With HSEsol, we obtain for a (100) thin film of ZrVSb (film thickness ~8 Å, plane indexed on the ordered lattice) a mean density of states in a window of roughly ±0.2 eV centred on EF of 0.433 states/eV per atom.

Calculations on a (010)-oriented Sc3FeC4 surface (Immm, orthorhombic) (10.8 Å thick) with HSE06 hybrid DFT yield a mean density of states in a window of roughly ±0.2 eV centred on EF of 0.222 states/eV per atom, a degree of spin polarisation around EF of -0.88 % and a highest spin magnetic moment among all atomic sites of 3.051 μB.

Calculations on ZrAuCu (I4mm, tetragonal) with mBEEF yield a mean density of states in a window of roughly ±0.2 eV centred on EF of 0.516 states/eV per atom and a mean carrier speed at the Fermi energy of 2.296 10⁵ m/s.

With r2SCAN+SOC, we obtain for PdSnSe2 (R-3m, rhombohedral) a mean density of states in a window of roughly ±0.2 eV centred on EF of 0.585 states/eV per atom and a mean carrier speed at the Fermi energy of 6.744 10⁵ m/s.

Calculations on TiHfTaSe6 (Cm, monoclinic) with r2SCAN+D3(BJ)+SOC yield a mean density of states in a window of roughly ±0.2 eV centred on EF of 0.397 states/eV per atom.

Calculations on a (110) thin film of TiNiGe (~8 Å thick, indexed on the ordered crystal's axes, outermost Ge replaced by Sn) with optB86b-vdW yield a mean density of states in a window of roughly ±0.2 eV centred on EF of 0.698 states/eV per atom.

With PBEsol+U+SOC, we obtain for a (001)-oriented EuGa surface (C2/m, monoclinic) (5.2 Å thick) a mean density of states in a window of roughly ±0.2 eV centred on EF of 0.810 states/eV per atom, a highest spin magnetic moment among all atomic sites of 6.770 μB and a max. abs. orbital moment on a single atom of 0.036 μB.

With r2SCAN+SOC, we obtain for Heusler HfPd2Sn (Fm-3m) a mean density of states in a window of roughly ±0.2 eV centred on EF of 0.378 states/eV per atom and a mean carrier speed at the Fermi energy of 5.540 10⁵ m/s.

Calculations on the (110) surface of LaNi3Zn2 (Cmcm) (12.2 Å film) with r2SCAN meta-GGA yield a mean density of states in a window of roughly ±0.2 eV centred on EF of 0.642 states/eV per atom.

Calculations on a (010)-oriented Y3Ag2Si4 surface (C2/m, monoclinic) (4.2 Å thick) with r2SCAN meta-GGA yield a mean density of states in a window of roughly ±0.2 eV centred on EF of 0.439 states/eV per atom.

With DFT (PBEsol), we obtain for the (010) surface of Ba2Zn2Al (C2/m) (4.9 Å film) a mean density of states in a window of roughly ±0.2 eV centred on EF of 0.838 states/eV per atom.

Calculations on a (11-20)-oriented RuIrPd surface (P3m1, trigonal) (8.1 Å thick) with DFT (PBEsol) yield a mean density of states in a window of roughly ±0.2 eV centred on EF of 1.331 states/eV per atom.